With DFT-LDA, we obtain for monoclinic HgCd3Se4 in Pm (under biaxial strain of -3.6% in the (100) plane) an energy relative to the unstrained structure of 20.30 meV/atom and an average in-plane normal stress (+ tensile, − compressive) of -3.302 GPa.

Calculations on monoclinic Ni7Pt5 in P2 with MACE-MPA-0 (machine-learned potential) yield a volume per atom of 13.1 Å^3/atom.

With SOGGA, we obtain for monoclinic MnMoSe4 in C2/m a total magnetic moment per atom of 0.33 μ_B/atom.

Calculations on trigonal Cr2FeSrO8 in P-3m1 with DFT (PBEsol) yield a lowest zone-center optical phonon frequency (negative if imaginary) of -44.09 cm^-1.

Calculations on orthorhombic FeMnNb in Imma (uniaxial strain ε = +2% along [100]) with DFT (PBEsol) yield a DOS near E_F (about ±0.2 eV) of 1.307 states/eV per atom, an energy relative to the unstrained structure of 4.492 meV/atom and a longitudinal stress in uniaxial tension (+) or compression (−) of 5.850 GPa.

With HSE06 hybrid DFT, we obtain for cubic GaNiIrLi in F-43m a computed E_gap of 0.00 eV.

With rev-vdW-DF2, we obtain for Al2NP in Pmma a lowest zone-center optical phonon frequency (negative if imaginary) of -347.6 cm^-1.

With mBEEF, we obtain for hexagonal AlScSb2 in P6_3mc (remark: doubtful: it includes the strain energy of another functional's geometry) an E_form of -0.41 eV atom⁻¹.